{"formula": "KFeCr₂O₈", "sg": "C2/m", "xc": "HSE06", "sizes of the largest moments within atomic spheres (Fe) [μB]": 4.03}
{"formula": "CsBaF3", "sg": "C2/c", "xc": "HSE06", "computed band gap [eV]": 7.6}
{"formula": "Sr2Pd6GeBi", "sg": "C2/m", "xc": "r²SCAN", "mean Bader basin volume (Sr) [Å³]": 20.0, "mean Bader basin volume (Pd) [Å³]": 22.9, "mean Bader basin volume (Ge) [Å³]": 17.1, "mean Bader basin volume (Bi) [Å³]": 28.9}
{"formula": "Ag₃PdBr₆Cl₂", "sg": "C2/m", "xc": "r2SCAN+rVV10", "field gradient Vzz (Cl) [×10²¹ V/m²]": 16.1, "field gradient's asymmetry (Cl)": 0.27, "quadrupole coupling size (Cl) [MHz]": 31.8, "highest NQR line (Cl) [MHz]": 16.1}
{"formula": "NaFeBr₃", "sg": "Ama2", "xc": "r2SCAN+U+rVV10", "formation energy [eV per atom]": -1.2}
{"formula": "Th₂MgRuTl", "sg": "P2₁/m", "xc": "r²SCAN", "nearest neighbours (Mg–Ru) [Å]": 2.74, "nearest neighbours (Th–Ru) [Å]": 2.77, "nearest neighbours (Mg–Tl) [Å]": 2.95}
{"formula": "HfZrPd₂Sn₂", "sg": "Pm", "xc": "HSE06", "computed least direct gap [eV]": 0.61, "computed band gap with spin-orbit coupling [eV]": 0.59, "computed least direct gap with spin-orbit coupling [eV]": 0.59}
{"formula": "MgMn₂WO₆", "sg": "P2₁/c", "xc": "r2SCAN+U", "energy above hull [meV/atom]": 22, "density [g/cm³]": 6.41}
{"formula": "LiTl2YbCl6", "sg": "P21/c", "xc": "r2SCAN+rVV10", "electrons per atom (filled shells, Tl 6s)": 1.9, "band centre from the valence band top (filled shells, Tl 6s) [eV]": -2.64, "electrons per atom (filled shells, Tl 6p)": 0.7, "electrons per atom (filled shells, Yb 5d)": 2.0, "electrons per atom (filled shells, Yb 4f)": 13.1, "band centre from the valence band top (filled shells, Yb 4f) [eV]": -1.84}
{"formula": "RaPbTeO₆", "sg": "P312", "xc": "r²SCAN", "nearest neighbours (Te–O) [Å]": 1.94, "nearest neighbours (Pb–O) [Å]": 2.18, "nearest neighbours (Ra–O) [Å]": 2.79}
{"formula": "PbCoF₄", "sg": "I4₁/a", "xc": "r2SCAN+U", "nearest neighbours (Co–F) [Å]": 1.95, "nearest neighbours (Pb–F) [Å]": 2.52}
{"formula": "Mg₆Ir₂Pd", "sg": "P-3m1", "xc": "r²SCAN", "shear modulus [GPa]": 45.3, "Young's modulus [GPa]": 117, "Poisson ratio": 0.29, "density [g/cm³]": 7.10, "hydrostatic bulk modulus [GPa]": 92.4, "universal anisotropy index": 1.3}
{"formula": "V₂O₃F₃", "sg": "Cm", "xc": "r2SCAN+U+rVV10 shifted to the HSE06 gap", "onset of direct absorption at 1 per μm [eV]": 3.05, "computed onset above band gap [eV]": 0.40, "onset of direct absorption at 10 per μm [eV]": 4.65, "direct absorption at 589 nm [per μm]": 0.00, "efficiency of an ideal solar cell 0.5 μm thick by direct absorption [%]": 3.1}
{"formula": "(H₃O)₄(SO₄)₂·9H₂O", "sg": "Cm", "xc": "r2SCAN+rVV10", "formation energy [eV per atom]": -1.1}
{"formula": "CaZr₃N₄", "sg": "P6₃/mmc", "xc": "r²SCAN", "mean Bader charge (Ca) [e]": 1.40, "mean Bader charge (Zr) [e]": 2.10, "mean Bader charge (N) [e]": -1.92}
{"formula": "Y₂Au₃Zn₄Al", "sg": "P-4m2", "xc": "r²SCAN", "elastic constant (C11) [GPa]": 105, "elastic constant (C12) [GPa]": 93.6, "elastic constant (C13) [GPa]": 96.4, "elastic constant (C33) [GPa]": 145, "elastic constant (C44) [GPa]": 38.6, "elastic constant (C66) [GPa]": 41.4}